Relaxed structures from a DFT study of Pt on Ge's site in Ge4SeS3 (P-1)

They can include metastable forms and reference structures, such as a clean host or a free molecule. Learned potentials proposed many of the starting structures, and made any amorphous part.

A periodic cell (Ge31PtS24Se8, charge +2), relaxed in r2SCAN+rVV10 with forces of up to 0.24 eV/Å left:
64
Lattice="2.3529 -11.3034 -0.0003 -11.5463 -0.0593 -0.0006 -3.515 2.8268 -10.6645" pbc="T T T"
Ge -12.58 -7.525 -9.565
Ge -2.357 -1.705 -9.512
Ge -6.828 -7.482 -9.37
S -12.212 -5.085 -9.397
Ge -9.897 -4.603 -9.391
Ge -7.967 -1.723 -9.446
Ge -5.764 1.096 -9.387
Ge -11.555 0.979 -9.347
S -9.25 -7.882 -9.069
S -3.489 -7.78 -9.126
Ge -4.378 -4.648 -9.099
S -10.285 -2.275 -9.095
S -8.14 0.639 -9.069
S -6.761 -5.056 -8.962
S -4.633 -2.214 -9.009
S -13.954 0.637 -8.992
Pt -1.709 -4.891 -7.393
Se -1.725 -2.461 -7.118
Se -0.737 -7.377 -6.963
S -9.612 -5.036 -7.03
S -11.025 0.474 -7.017
S -5.255 0.709 -6.981
Se -6.4 -7.877 -6.889
Se -7.457 -2.161 -6.947
Ge -3.869 -7.539 -6.696
Ge -9.682 -7.41 -6.738
S -3.935 -5.106 -6.732
Ge -10.771 -1.938 -6.723
Ge -8.66 0.892 -6.662
Ge -2.966 1.222 -6.65
Ge -7.27 -4.669 -6.627
Ge -4.983 -1.701 -6.645
Ge -9.895 -9.541 -3.978
Ge -4.126 -9.481 -3.978
Ge -7.683 -6.788 -4.037
Ge -8.911 -1.113 -3.956
Ge -1.933 -6.697 -3.918
Ge -11.156 -3.898 -3.944
Ge -5.372 -3.796 -3.923
Ge -3.126 -1.042 -3.931
Se -12.148 -0.776 -3.774
S -7.507 -9.19 -3.691
S -1.753 -9.099 -3.665
Se -6.394 -0.709 -3.738
Se -10.986 -6.393 -3.599
Se -5.211 -6.32 -3.647
S -8.791 -3.508 -3.617
S -3.011 -3.428 -3.602
S -8.071 -6.344 -1.667
S -4.578 -9.158 -1.589
S 1.191 -9.172 -1.581
S -5.881 -3.478 -1.573
S -0.098 -3.47 -1.586
S -9.289 -0.696 -1.596
S -3.531 -0.626 -1.583
S -2.341 -6.283 -1.54
Ge -6.983 -9.573 -1.347
Ge -1.233 -9.512 -1.294
Ge -8.234 -3.947 -1.289
Ge -2.474 -3.87 -1.271
Ge -0.139 -1.046 -1.285
Ge -10.358 -6.846 -1.152
Ge -4.661 -6.777 -1.198
Ge -5.93 -1.051 -1.242

A periodic cell (Ge31PtS24Se8), relaxed in r2SCAN+rVV10 with forces of up to 0.15 eV/Å left:
64
Lattice="2.3529 -11.3034 -0.0003 -11.5463 -0.0593 -0.0006 -3.515 2.8268 -10.6645" pbc="T T T"
Ge -6.906 -7.452 -9.436
Ge -7.906 -1.864 -9.435
Ge -11.442 1.034 -9.355
Ge -5.637 0.979 -9.414
Ge -1.204 -7.106 -9.281
Ge -4.515 -4.745 -9.252
Ge -13.655 -1.842 -9.332
Ge -10.582 -4.622 -9.167
S -3.479 -7.915 -9.104
S -6.97 -5.049 -9.054
S -10.288 -2.21 -9.085
S -13.815 0.637 -9.076
S -8.015 0.562 -9.115
S -9.263 -7.858 -9.041
S -4.476 -2.299 -9.045
S -1.443 -4.727 -8.532
S -5.114 0.599 -7.067
S -10.844 0.613 -7.002
Se -6.371 -7.9 -6.95
Se -0.645 -7.697 -6.892
S -4.247 -5.287 -6.88
S -9.826 -5.014 -6.923
Se -7.42 -2.196 -6.946
Se -1.502 -1.863 -6.814
Ge -3.883 -7.597 -6.709
Ge -9.679 -7.42 -6.668
Ge -7.405 -4.716 -6.681
Ge -10.586 -1.753 -6.712
Ge -4.91 -1.796 -6.736
Ge -8.502 0.938 -6.742
Ge -2.77 1.065 -6.725
Pt -2.312 -4.114 -6.432
Ge -11.04 -3.878 -4.054
Ge -5.4 -3.939 -4.125
S -2.95 -3.523 -4.131
Ge -3.042 -1.008 -4.134
Ge -9.903 -9.523 -3.952
Ge -4.136 -9.539 -3.97
Ge -1.929 -6.752 -4.015
Ge -8.818 -1.139 -3.983
Ge -7.712 -6.803 -3.935
Se -6.313 -0.758 -3.752
S -7.539 -9.185 -3.651
S -1.763 -9.154 -3.683
Se -10.966 -6.403 -3.74
Se -5.201 -6.436 -3.744
S -8.673 -3.54 -3.679
Se -12.097 -0.726 -3.699
S -5.712 -3.578 -1.715
S -0.03 -3.48 -1.663
S -3.43 -0.73 -1.718
S -4.606 -9.177 -1.598
S 1.129 -9.095 -1.586
S -8.106 -6.361 -1.558
S -2.33 -6.282 -1.628
Ge -2.396 -3.878 -1.557
S -9.215 -0.717 -1.609
Ge -7 -9.596 -1.292
Ge -1.238 -9.599 -1.338
Ge -4.709 -6.746 -1.253
Ge 1.04 -6.67 -1.25
Ge -8.117 -3.937 -1.322
Ge -5.773 -1.172 -1.28
Ge -11.588 -1.122 -1.221

A periodic cell (Ge31PtS24Se8, charge -2), relaxed in r2SCAN+rVV10 with forces of up to 0.26 eV/Å left:
64
Lattice="2.3529 -11.3034 -0.0003 -11.5463 -0.0593 -0.0006 -3.515 2.8268 -10.6645" pbc="T T T"
Ge -12.491 -7.611 -9.513
Ge -6.818 -7.386 -9.374
Ge -8.028 -1.766 -9.402
S -12.545 -5.235 -9.265
Ge -10.199 -4.696 -9.347
Ge -2.241 -1.788 -9.339
Ge -11.446 0.984 -9.341
Ge -5.653 1.054 -9.333
S -3.315 -7.835 -9.187
S -9.197 -7.897 -9.098
S -7.074 -5 -9.057
Ge -4.498 -4.52 -9.138
S -10.402 -2.253 -9.091
S -4.668 -2.068 -9.09
S -13.841 0.582 -9.083
S -8.063 0.659 -9.079
Pt -2.451 -4.717 -7.565
Se -6.227 -7.777 -6.958
Se -0.515 -7.811 -6.969
S -9.886 -5.055 -7.001
S -10.929 0.59 -7.014
S -5.169 0.732 -6.994
Ge -3.418 -6.933 -6.872
Se -1.764 -2.201 -6.908
Se -7.556 -2.141 -6.902
Ge -9.573 -7.452 -6.739
Ge -7.484 -4.687 -6.712
Ge -10.852 -1.849 -6.725
Ge -5.028 -1.762 -6.718
Ge -2.784 0.968 -6.712
Ge -8.537 1.06 -6.723
S -4.596 -4.622 -6.616
Ge -9.899 -9.578 -4.025
Ge -4.135 -9.494 -4.009
Ge -7.67 -6.769 -3.993
Ge -1.878 -6.729 -3.961
Ge -11.078 -3.942 -3.959
Ge -5.271 -3.875 -3.998
Ge -8.854 -1.142 -3.989
Ge -3.069 -1.144 -4.003
Se -12.112 -0.807 -3.761
S -7.526 -9.186 -3.703
S -1.759 -9.131 -3.677
Se -10.916 -6.46 -3.673
Se -5.163 -6.397 -3.712
Se -6.363 -0.713 -3.72
S -8.712 -3.537 -3.633
S -2.911 -3.523 -3.632
S 1.207 -9.231 -1.66
S -4.626 -9.164 -1.628
S -8.035 -6.364 -1.591
S -2.304 -6.332 -1.583
S -0.002 -3.529 -1.594
S -9.252 -0.703 -1.612
S -3.486 -0.67 -1.616
S -5.793 -3.512 -1.536
Ge -7.009 -9.586 -1.338
Ge -1.2 -9.563 -1.303
Ge -8.162 -3.941 -1.26
Ge -2.396 -3.918 -1.27
Ge -4.686 -6.75 -1.225
Ge -11.618 -1.155 -1.245
Ge -5.85 -1.099 -1.213
Ge -10.362 -6.896 -1.135

A periodic cell (Ge31PtS24Se8, charge -1, atomic moments summing to 0.7 μB), relaxed in r2SCAN+rVV10 with forces of up to 0.16 eV/Å left:
64
Lattice="2.3529 -11.3034 -0.0003 -11.5463 -0.0593 -0.0006 -3.515 2.8268 -10.6645" pbc="T T T"
S -12.371 -5.197 -9.465
Ge -1.008 -7.542 -9.393
Ge -6.877 -7.385 -9.404
Ge -8.023 -1.76 -9.391
Ge -11.51 0.986 -9.353
Ge -10.027 -4.7 -9.347
Ge -2.233 -1.95 -9.261
Ge -5.71 1.121 -9.329
Ge -4.462 -4.58 -9.162
S -9.238 -7.882 -9.065
S -10.383 -2.281 -9.077
S -4.667 -2.137 -9.088
S -13.867 0.587 -9.075
S -8.099 0.661 -9.054
S -3.419 -7.752 -9.028
S -7.001 -4.992 -9.044
Pt -2.218 -4.473 -7.821
S -9.822 -5.058 -6.972
S -10.948 0.566 -7.007
S -5.164 0.681 -6.988
Se -6.363 -7.804 -6.923
Se -0.575 -7.728 -6.894
Se -7.535 -2.138 -6.895
Se -1.77 -2.186 -6.782
Ge -9.615 -7.46 -6.687
S -4.267 -4.896 -6.749
Ge -7.439 -4.679 -6.679
Ge -10.814 -1.86 -6.704
Ge -5.02 -1.733 -6.729
Ge -8.584 0.982 -6.694
Ge -2.774 1.009 -6.734
Ge -3.866 -7.28 -6.626
Ge -9.902 -9.58 -4.017
Ge -4.128 -9.492 -3.977
Ge -7.683 -6.759 -4.006
Ge -1.888 -6.71 -3.953
Ge -11.096 -3.911 -3.954
Ge -5.288 -3.841 -3.955
Ge -8.875 -1.115 -3.956
Ge -3.078 -1.115 -3.947
S -7.528 -9.173 -3.697
S -1.762 -9.119 -3.659
Se -10.921 -6.433 -3.69
Se -5.175 -6.37 -3.717
Se -12.118 -0.796 -3.722
Se -6.368 -0.708 -3.72
S -8.721 -3.511 -3.643
S -2.928 -3.498 -3.604
S 1.186 -9.206 -1.659
S -4.615 -9.153 -1.609
S -8.032 -6.342 -1.64
S -2.298 -6.322 -1.575
S -5.803 -3.493 -1.565
S 0.002 -3.522 -1.585
S -9.25 -0.683 -1.581
S -3.489 -0.646 -1.567
Ge -7.01 -9.558 -1.342
Ge -1.209 -9.53 -1.302
Ge -8.183 -3.93 -1.288
Ge -2.386 -3.908 -1.257
Ge -10.361 -6.866 -1.184
Ge -4.669 -6.739 -1.225
Ge -11.614 -1.156 -1.205
Ge -5.863 -1.077 -1.221

A periodic cell (Ge31PtS24Se8, charge +1, atomic moments summing to 0.7 μB), relaxed in r2SCAN+rVV10 with forces of up to 0.20 eV/Å left:
64
Lattice="2.3529 -11.3034 -0.0003 -11.5463 -0.0593 -0.0006 -3.515 2.8268 -10.6645" pbc="T T T"
Ge -12.601 -7.486 -9.574
Ge -2.342 -1.707 -9.493
Ge -6.847 -7.467 -9.375
S -12.226 -5.069 -9.386
Ge -9.889 -4.662 -9.379
Ge -7.949 -1.745 -9.426
Ge -5.777 1.115 -9.385
Ge -11.562 0.992 -9.346
S -9.267 -7.875 -9.063
S -3.516 -7.764 -9.118
Ge -4.36 -4.651 -9.083
S -10.272 -2.298 -9.117
S -8.146 0.638 -9.068
S -6.784 -5.048 -8.995
S -4.633 -2.205 -9.017
S -13.958 0.654 -8.996
Pt -1.764 -4.883 -7.406
Se -1.739 -2.447 -7.085
Se -0.767 -7.37 -6.975
S -9.631 -5.045 -7.007
S -11.034 0.468 -7.026
S -5.261 0.72 -6.989
Se -6.431 -7.874 -6.891
Se -7.464 -2.161 -6.925
Ge -10.78 -1.958 -6.765
Ge -3.901 -7.507 -6.68
Ge -9.715 -7.414 -6.722
S -3.989 -5.089 -6.711
Ge -4.986 -1.695 -6.659
Ge -8.669 0.895 -6.679
Ge -2.969 1.236 -6.667
Ge -7.275 -4.686 -6.647
Ge -9.897 -9.554 -3.972
Ge -4.129 -9.493 -3.976
Ge -7.683 -6.787 -4.014
Ge -11.129 -3.897 -3.967
Ge -8.893 -1.124 -3.972
Ge -1.932 -6.693 -3.918
Ge -5.348 -3.819 -3.931
Ge -3.118 -1.055 -3.932
Se -12.138 -0.786 -3.776
S -7.512 -9.196 -3.68
S -1.755 -9.103 -3.669
Se -10.968 -6.404 -3.673
Se -5.196 -6.349 -3.682
S -8.761 -3.52 -3.652
Se -6.375 -0.72 -3.746
S -2.985 -3.441 -3.621
S -8.066 -6.343 -1.657
S -4.581 -9.17 -1.596
S 1.182 -9.162 -1.588
S -5.844 -3.489 -1.572
S -0.058 -3.486 -1.598
S -9.275 -0.705 -1.605
S -3.521 -0.626 -1.578
S -2.318 -6.289 -1.547
Ge -6.978 -9.587 -1.342
Ge -1.235 -9.511 -1.3
Ge -8.217 -3.935 -1.306
Ge -2.447 -3.871 -1.281
Ge -11.665 -1.124 -1.286
Ge -10.386 -6.812 -1.205
Ge -4.663 -6.765 -1.216
Ge -5.914 -1.066 -1.244

A periodic cell (Ge31PtS24Se8, charge +2), relaxed in r2SCAN+rVV10 with forces of up to 0.17 eV/Å left:
64
Lattice="2.3529 -11.3034 -0.0003 -11.5463 -0.0593 -0.0006 -3.515 2.8268 -10.6645" pbc="T T T"
Pt -1.325 -7.178 -10.198
Ge -10.333 -4.625 -9.503
Ge -7.974 -1.817 -9.464
Ge -5.705 1.07 -9.496
Ge -6.72 -7.445 -9.438
Ge -13.723 -1.926 -9.384
Ge -11.332 0.915 -9.381
S -3.487 -7.841 -9.27
S -12.699 -4.945 -9.27
Ge -4.466 -4.643 -9.339
S -9.078 -7.941 -9.173
S -13.757 0.501 -9.186
S -6.841 -5.043 -9.05
S -10.345 -2.255 -9.132
S -4.548 -2.23 -9.059
S -8.027 0.599 -9.13
Se -0.616 -7.74 -7.807
S -9.771 -5.061 -7.186
S -5.144 0.651 -7.179
Ge -9.784 -7.461 -6.965
S -3.914 -5.055 -7.01
Se -7.471 -2.193 -6.975
S -10.844 0.552 -7.006
Ge -2.795 1.177 -6.967
Se -6.232 -7.856 -6.939
Se -1.673 -2.153 -6.902
Ge -3.691 -7.455 -6.807
Ge -1.531 -4.725 -6.797
Ge -7.396 -4.729 -6.72
Ge -10.698 -1.856 -6.739
Ge -4.959 -1.745 -6.725
Ge -8.462 0.929 -6.732
Ge -5.329 -3.855 -3.958
Ge -4.258 -9.475 -3.861
Ge -7.724 -6.824 -3.869
Ge -2.003 -6.691 -3.893
Ge -11.16 -3.836 -3.878
Ge -8.911 -1.108 -3.941
Ge -3.052 -1.061 -3.909
Ge -9.847 -9.572 -3.782
Se -11.028 -6.389 -3.664
Se -5.221 -6.382 -3.653
Se -6.406 -0.701 -3.696
S -1.871 -9.084 -3.572
S -8.774 -3.503 -3.628
S -2.962 -3.454 -3.569
S -7.559 -9.183 -3.276
Se -12.145 -0.723 -3.344
S -8.128 -6.287 -1.558
S -5.828 -3.521 -1.608
S -3.57 -0.645 -1.59
S -2.362 -6.279 -1.519
S -0.047 -3.418 -1.456
S -9.209 -0.765 -1.477
S -4.727 -9.188 -1.435
S 1.087 -9.097 -1.447
Ge -8.204 -3.888 -1.284
Ge -1.387 -9.553 -1.205
Ge -4.733 -6.749 -1.154
Ge -2.428 -3.857 -1.212
Ge -5.905 -1.122 -1.222
Ge 1.054 -6.59 -1.144
Ge -7.064 -9.758 -0.95
Ge -11.497 -1.068 -0.879

A periodic cell (Ge31PtS24Se8), relaxed in r2SCAN+rVV10 with forces of up to 0.19 eV/Å left:
64
Lattice="2.3529 -11.3034 -0.0003 -11.5463 -0.0593 -0.0006 -3.515 2.8268 -10.6645" pbc="T T T"
Pt -11.252 -6.987 -9.545
Ge -5.776 1.194 -9.452
Ge -6.733 -7.455 -9.388
Ge -4.498 -4.623 -9.379
Ge -2.251 -1.808 -9.431
Ge -8.074 -1.741 -9.419
S -12.638 -5.068 -9.294
Ge -10.215 -4.574 -9.327
Ge -11.415 0.867 -9.291
S -3.671 -7.798 -9.173
S -6.868 -5.054 -9.064
S -4.629 -2.191 -9.115
S -13.818 0.536 -9.145
S -8.148 0.637 -9.072
S -10.43 -2.117 -9.046
S -9.258 -8.022 -8.91
Se -0.556 -7.668 -7.292
S -3.946 -5.037 -7.054
S -5.154 0.696 -7.102
Se -1.765 -2.191 -6.961
Se -6.423 -7.821 -6.876
Ge -3.852 -7.466 -6.856
S -9.703 -4.99 -6.944
Ge -1.553 -4.753 -6.862
Se -7.509 -2.147 -6.942
S -10.957 0.577 -6.921
Ge -4.997 -1.704 -6.768
Ge -2.791 1.08 -6.849
Ge -7.332 -4.668 -6.687
Ge -10.813 -1.826 -6.664
Ge -8.571 0.962 -6.699
Ge -9.711 -7.379 -6.457
Ge -4.212 -9.519 -3.974
Ge -11.098 -3.933 -3.98
Ge -5.321 -3.877 -3.988
Ge -8.836 -1.189 -4.033
Ge -3.106 -1.097 -4.014
Ge -9.974 -9.568 -3.91
Ge -7.715 -6.787 -3.855
Ge -1.987 -6.695 -3.933
Se -6.347 -0.747 -3.766
S -1.868 -9.096 -3.662
Se -10.987 -6.449 -3.713
Se -5.186 -6.415 -3.748
S -2.96 -3.489 -3.684
Se -12.149 -0.785 -3.722
S -8.717 -3.578 -3.641
S -7.614 -9.187 -3.433
S 1.089 -9.204 -1.577
S -2.36 -6.303 -1.569
S -5.801 -3.535 -1.607
S -0.052 -3.499 -1.604
S -9.228 -0.779 -1.629
S -3.513 -0.671 -1.635
S -4.701 -9.195 -1.545
S -8.059 -6.376 -1.515
Ge -1.275 -9.568 -1.28
Ge -8.184 -3.937 -1.269
Ge -2.45 -3.872 -1.303
Ge -5.873 -1.112 -1.265
Ge -6.953 -9.784 -1.222
Ge -4.749 -6.719 -1.229
Ge -0.106 -1.103 -1.211
Ge -10.438 -6.86 -1.147

A periodic cell (Ge31PtS24Se8, charge -2), relaxed in r2SCAN+rVV10:
64
Lattice="2.3529 -11.3034 -0.0003 -11.5463 -0.0593 -0.0006 -3.515 2.8268 -10.6645" pbc="T T T"
Pt -12.854 -7.219 -10.337
Ge -6.677 -7.502 -9.388
Ge -10.414 -4.517 -9.393
Ge -13.651 -1.996 -9.363
Ge -8.04 -1.783 -9.421
Ge -11.377 0.955 -9.356
Ge -5.8 1.123 -9.446
Ge -4.433 -4.683 -9.326
S -13.756 0.499 -9.161
S -9.086 -7.913 -9.133
S -3.693 -7.844 -9.131
S -6.834 -5.079 -9.071
S -12.773 -4.764 -9.106
S -4.518 -2.26 -9.08
S -8.152 0.609 -9.05
S -10.404 -2.126 -9.006
Se -0.645 -7.692 -7.901
S -9.771 -5.045 -7.076
S -5.134 0.639 -7.12
S -3.964 -5.053 -6.979
Ge -2.785 1.227 -6.963
Se -6.354 -7.835 -6.866
Ge -9.854 -7.462 -6.92
Se -7.473 -2.191 -6.948
S -10.926 0.636 -6.933
Ge -3.78 -7.478 -6.779
Se -1.739 -2.065 -6.825
Ge -7.392 -4.731 -6.728
Ge -1.569 -4.664 -6.749
Ge -4.953 -1.749 -6.747
Ge -8.548 0.955 -6.664
Ge -10.785 -1.75 -6.604
Ge -1.898 -6.762 -3.966
Ge -9.806 -9.608 -3.913
Ge -4.079 -9.51 -3.941
Ge -7.689 -6.877 -3.886
Ge -11.131 -3.917 -3.909
Ge -5.293 -3.909 -3.911
Ge -3.021 -1.084 -3.907
S -1.661 -9.161 -3.762
Se -10.918 -6.495 -3.814
Ge -8.952 -1.041 -3.824
Se -6.381 -0.753 -3.763
Se -5.169 -6.44 -3.68
S -8.752 -3.473 -3.657
S -2.928 -3.499 -3.611
Se -12.096 -0.788 -3.485
S -7.532 -9.203 -3.361
S -4.336 -9.251 -1.606
S -2.249 -6.379 -1.589
S -8.123 -6.278 -1.566
S 0.036 -3.721 -1.584
S -5.819 -3.519 -1.577
S -3.551 -0.641 -1.564
S 1.115 -9.104 -1.541
S -9.191 -0.743 -1.434
Ge -1.375 -9.519 -1.34
Ge -10.511 -6.644 -1.288
Ge -2.293 -3.965 -1.264
Ge -8.231 -3.862 -1.319
Ge -5.915 -1.077 -1.279
Ge -4.59 -6.926 -1.205
Ge -7.116 -9.702 -0.758
Ge -11.54 -0.974 -0.779

A periodic cell (Ge31PtS24Se8, charge -1, atomic moments summing to 0.8 μB), relaxed in r2SCAN+rVV10 with forces of up to 0.15 eV/Å left:
64
Lattice="2.3529 -11.3034 -0.0003 -11.5463 -0.0593 -0.0006 -3.515 2.8268 -10.6645" pbc="T T T"
Pt -1.343 -7.161 -10.272
Ge -5.756 1.099 -9.459
Ge -6.687 -7.483 -9.415
Ge -10.389 -4.553 -9.437
Ge -13.673 -1.964 -9.384
Ge -7.986 -1.816 -9.423
Ge -11.355 0.939 -9.367
Ge -4.439 -4.669 -9.333
S -9.078 -7.923 -9.151
S -3.627 -7.859 -9.177
S -12.735 -4.801 -9.154
S -13.752 0.506 -9.17
S -6.832 -5.068 -9.068
S -10.36 -2.172 -9.056
S -4.529 -2.25 -9.08
S -8.095 0.592 -9.084
Se -0.631 -7.7 -7.865
S -9.767 -5.055 -7.117
S -5.123 0.637 -7.132
S -3.932 -5.06 -6.997
S -10.883 0.602 -6.966
Ge -2.78 1.216 -6.958
Se -6.299 -7.841 -6.895
Ge -9.822 -7.463 -6.932
Se -7.464 -2.192 -6.934
Se -1.713 -2.081 -6.857
Ge -3.729 -7.479 -6.799
Ge -1.539 -4.671 -6.776
Ge -7.392 -4.736 -6.729
Ge -10.747 -1.792 -6.66
Ge -4.94 -1.756 -6.744
Ge -8.501 0.948 -6.703
Ge -9.811 -9.605 -3.869
Ge -4.178 -9.491 -3.882
Ge -7.703 -6.871 -3.871
Ge -1.944 -6.726 -3.927
Ge -11.143 -3.9 -3.894
Ge -5.306 -3.889 -3.926
Ge -8.931 -1.075 -3.87
Ge -3.029 -1.069 -3.912
Se -10.957 -6.471 -3.767
Se -6.383 -0.732 -3.753
S -1.765 -9.128 -3.692
Se -5.188 -6.423 -3.681
S -8.756 -3.497 -3.656
S -2.937 -3.481 -3.616
Se -12.106 -0.766 -3.44
S -7.546 -9.203 -3.293
S -8.126 -6.286 -1.561
S -2.282 -6.348 -1.558
S -5.821 -3.513 -1.586
S -3.557 -0.641 -1.575
S -4.499 -9.204 -1.521
S 1.091 -9.104 -1.512
S 0.005 -3.626 -1.546
S -9.17 -0.777 -1.466
Ge -1.383 -9.535 -1.299
Ge -10.509 -6.656 -1.251
Ge -8.223 -3.869 -1.314
Ge -2.34 -3.922 -1.259
Ge -5.917 -1.089 -1.271
Ge -4.642 -6.844 -1.188
Ge -7.115 -9.761 -0.799
Ge -11.518 -1.02 -0.803

A periodic cell (Ge31PtS24Se8, charge +1, atomic moments summing to 0.8 μB), relaxed in r2SCAN+rVV10 with forces of up to 0.11 eV/Å left:
64
Lattice="2.3529 -11.3034 -0.0003 -11.5463 -0.0593 -0.0006 -3.515 2.8268 -10.6645" pbc="T T T"
Pt -1.355 -7.163 -10.2
Ge -10.353 -4.602 -9.474
Ge -5.704 1.079 -9.476
Ge -6.72 -7.445 -9.446
Ge -13.719 -1.922 -9.395
Ge -7.958 -1.825 -9.433
Ge -11.329 0.919 -9.373
Ge -4.478 -4.631 -9.342
S -9.079 -7.934 -9.171
S -3.528 -7.837 -9.237
S -12.719 -4.906 -9.24
S -13.751 0.51 -9.187
S -6.856 -5.043 -9.064
S -10.342 -2.225 -9.114
S -4.557 -2.217 -9.073
S -8.036 0.597 -9.121
Se -0.627 -7.705 -7.822
S -9.778 -5.058 -7.148
S -5.134 0.656 -7.146
Ge -9.794 -7.459 -6.96
S -3.927 -5.048 -7.015
S -10.85 0.57 -6.996
Ge -2.789 1.202 -6.974
Se -6.249 -7.845 -6.94
Se -7.478 -2.186 -6.934
Se -1.695 -2.124 -6.898
Ge -3.703 -7.454 -6.801
Ge -1.541 -4.696 -6.795
Ge -7.399 -4.729 -6.728
Ge -10.715 -1.84 -6.729
Ge -4.957 -1.744 -6.734
Ge -8.464 0.94 -6.741
Ge -5.326 -3.861 -3.951
Ge -8.897 -1.118 -3.954
Ge -4.257 -9.483 -3.857
Ge -7.736 -6.834 -3.873
Ge -1.999 -6.693 -3.878
Ge -11.152 -3.854 -3.887
Ge -3.054 -1.055 -3.923
Ge -9.856 -9.575 -3.829
Se -11.017 -6.406 -3.684
Se -5.225 -6.399 -3.692
Se -6.387 -0.714 -3.72
S -1.868 -9.09 -3.585
S -8.76 -3.517 -3.642
S -2.952 -3.457 -3.617
Se -12.128 -0.729 -3.41
S -7.576 -9.194 -3.295
S -8.127 -6.297 -1.556
S -5.817 -3.521 -1.599
S -3.552 -0.649 -1.587
S -4.702 -9.169 -1.455
S 1.087 -9.096 -1.474
S -2.365 -6.288 -1.523
S -0.049 -3.476 -1.49
S -9.175 -0.78 -1.513
Ge -8.204 -3.886 -1.293
Ge -1.375 -9.558 -1.22
Ge -4.749 -6.736 -1.18
Ge 1.044 -6.594 -1.17
Ge -2.438 -3.855 -1.246
Ge -5.899 -1.116 -1.239
Ge -7.06 -9.78 -0.948
Ge -11.481 -1.085 -0.917

A periodic cell (Ge31PtS24Se8, charge -4), relaxed in r2SCAN+rVV10:
64
Lattice="2.3529 -11.3034 -0.0003 -11.5463 -0.0593 -0.0006 -3.515 2.8268 -10.6645" pbc="T T T"
Pt -12.548 -7.405 -9.657
Ge -6.76 -7.48 -9.475
Ge -13.743 -1.911 -9.46
Ge -8.133 -1.751 -9.452
Ge -4.467 -4.686 -9.389
Ge -11.444 0.967 -9.43
Ge -5.797 1.086 -9.408
Ge -10.39 -4.522 -9.294
S -3.536 -7.865 -9.16
S -9.131 -7.872 -9.082
S -6.87 -5.053 -9.115
S -12.713 -4.905 -9.066
S -4.589 -2.266 -9.113
S -13.838 0.541 -9.095
S -10.445 -2.142 -8.972
S -8.162 0.642 -9.019
S -5.158 0.63 -7.058
Se -6.344 -7.787 -6.951
Se -0.562 -7.787 -7.008
S -3.958 -5.069 -7.034
S -9.756 -5.023 -6.972
Se -7.53 -2.161 -6.978
S -11.035 0.711 -7.016
Se -1.833 -2.1 -6.913
Ge -3.799 -7.498 -6.836
Ge -1.581 -4.64 -6.751
Ge -7.392 -4.682 -6.729
Ge -5.028 -1.762 -6.748
Ge -2.777 1.056 -6.672
Ge -9.686 -7.451 -6.603
Ge -8.674 1.022 -6.583
Ge -10.969 -1.639 -6.396
Ge -9.858 -9.55 -4.183
Ge -1.791 -6.858 -4.208
Ge -4.057 -9.509 -4.018
Ge -7.666 -6.84 -4.039
Ge -3.032 -1.104 -3.981
S -1.621 -9.257 -3.868
Se -10.877 -6.416 -3.889
Ge -11.165 -3.854 -3.891
Ge -5.299 -3.892 -3.948
S -7.559 -9.159 -3.757
Se -5.157 -6.407 -3.768
Se -12.086 -0.761 -3.807
Se -6.409 -0.742 -3.797
S -2.938 -3.519 -3.67
S -8.792 -3.41 -3.661
Ge -9.019 -0.958 -3.67
S 1.149 -9.118 -1.852
S -2.242 -6.397 -1.755
S -4.319 -9.255 -1.726
S -8.11 -6.317 -1.664
S 0.014 -3.732 -1.603
S -5.838 -3.508 -1.611
S -3.479 -0.652 -1.639
Ge -1.215 -9.482 -1.483
Ge -10.491 -6.788 -1.395
Ge -4.549 -6.963 -1.328
Ge -2.287 -4.019 -1.328
Ge -8.25 -3.914 -1.345
Ge -5.864 -1.036 -1.331
S -9.137 -0.753 -1.32
Ge -11.436 -0.835 -0.389
Ge -7.102 -9.776 -0.293

A periodic cell (Ge31PtS24Se8, charge +2), relaxed in r2SCAN+rVV10:
64
Lattice="2.3529 -11.3034 -0.0003 -11.5463 -0.0593 -0.0006 -3.515 2.8268 -10.6645" pbc="T T T"
Ge -6.816 -7.256 -9.8
Ge -4.68 -4.661 -9.728
Ge -12.499 -7.433 -9.557
Ge -13.768 -1.861 -9.501
Ge -8.019 -1.799 -9.45
Ge -5.676 0.915 -9.502
Ge -11.418 1.003 -9.466
Ge -10.245 -4.632 -9.386
S -9.131 -7.863 -9.236
S -3.398 -7.865 -9.245
S -6.98 -4.944 -9.194
S -4.602 -2.27 -9.22
S -13.797 0.563 -9.151
S -12.601 -5.048 -9.064
S -10.372 -2.228 -9.079
S -8.054 0.595 -9.105
S -4.004 -5.043 -7.409
Se -6.334 -7.797 -7.322
S -10.899 0.61 -7.106
S -5.1 0.592 -7.128
Se -0.523 -7.838 -7.04
S -9.718 -5.077 -7.046
Se -7.486 -2.16 -6.971
Se -1.733 -2.16 -7.004
Ge -3.908 -7.362 -6.896
Ge -9.541 -7.487 -6.817
Ge -1.692 -4.682 -6.762
Ge -4.965 -1.818 -6.804
Ge -8.536 1.021 -6.776
Ge -2.73 0.952 -6.782
Ge -7.355 -4.687 -6.728
Ge -10.767 -1.789 -6.73
Ge -11.141 -3.898 -3.972
Ge -10.065 -9.515 -3.854
Ge -7.782 -6.725 -3.935
Ge -5.4 -3.797 -3.945
Ge -8.883 -1.068 -3.949
Ge -3.149 -0.995 -3.857
Se -5.249 -6.338 -3.763
Ge -3.902 -9.481 -3.665
Ge -1.901 -6.963 -3.667
S -3.022 -3.434 -3.671
Se -12.17 -0.736 -3.743
S -7.673 -9.121 -3.649
Se -10.969 -6.428 -3.606
S -8.767 -3.483 -3.634
Se -6.353 -0.707 -3.602
S -1.7 -9.184 -2.741
S -5.862 -3.488 -1.551
S -0.089 -3.471 -1.623
S -9.305 -0.66 -1.604
S -4.758 -9.107 -1.493
S -8.128 -6.297 -1.547
S -2.414 -6.194 -1.486
S 1.21 -9.144 -1.384
S -3.465 -0.771 -1.388
Ge -7.139 -9.559 -1.284
Ge -8.25 -3.88 -1.278
Ge -2.478 -3.772 -1.33
Ge -11.66 -1.123 -1.276
Ge -4.808 -6.65 -1.248
Ge -10.444 -6.805 -1.141
Ge -5.828 -1.121 -1.149
Pt -0.975 -9.776 -0.496
